DFT results

Compound  Space group  Theory  Result
AlBLi2S4  I-4, #82  a calculation of effective masses (r²SCAN on HSE06's structure, without spin-orbit coupling)  energy separation to the next band at the valence band maximum 0.32 eV
Ge3Nd2O9  P-1, #2  r2SCAN  energy separation to the next band at the valence band maximum 0.36 eV; minimum energy spacing between the highest and second-highest valence bands near the band edge 0.19 eV; depth of the highest opposite-spin valence state below the valence band maximum 0.00 eV
BaCaHfO4  Cmcm  a calculation of effective masses (r²SCAN on HSE06's structure, without spin-orbit coupling)  energy separation to the next band at the valence band maximum 0.08 eV
N2ThZn  P3m1, #156  a calculation of effective masses (r²SCAN on HSE06's structure, without spin-orbit coupling)  energy separation to the next band at the valence band maximum 0.79 eV
MgBe7Si8N16  P1  a calculation of effective masses (r²SCAN on HSE06's structure, without spin-orbit coupling)  energy separation to the next band at the valence band maximum 0.13 eV
H2O4Pb3  P-421c, #114  r2SCAN  energy separation to the next band at the valence band maximum 0.00 eV
GeN2Zn  P3m1, #156  a calculation of effective masses (r²SCAN on HSE06's structure, without spin-orbit coupling)  energy separation to the next band at the valence band maximum 0.65 eV